NbCo in Pnma, (001) surface, 10.0 Å film; PBEsol; electron work function 4.15 eV
Sc2NS in P6_3/mmc, (11-20) face, 5.0 Å film; optPBE-vdW; electron work function 3.12 eV
LaIrAl, (010) film, about 8 Å thick (on the ordered crystal's own axes); HSE06; electron work function 2.99 eV
Ti2FeIr in P4/mmm, (110) surface, 6.3 Å film; r2SCAN (remark: doubtful); electron work function 4.40 eV
Sc3Pd7 in C2/m, (100) surface, 21.1 Å film; r2SCAN; electron work function 3.62 eV
CuPd2Fe, film, in (100) orientation,, about 8 Å thick ({110} on the underlying tetragonal axes); PBEsol; electron work function 4.80 eV
AlCu2Ba in Pmmn, (010) face, 13.9 Å film; HSE12; electron work function 3.27 eV
Fe2GeO5 in Cmcm, (010) face, 9.8 Å film; PBEsol; electron work function 5.93 eV
Al2Ru3W in P4/mmm, (110) face, 8.5 Å film; LDA; electron work function 4.88 eV
CrNaSe2 in R3m, (11-20) face, 5.6 Å film; HSE06 (remark: doubtful); electron work function 4.60 eV
InPt2Sr2 in C2/c, (010) face, 5.9 Å film; r2SCAN; electron work function 2.92 eV
PdPtTe3S, atomically thin sheet; r2SCAN (remark: doubtful); electron work function 4.32 eV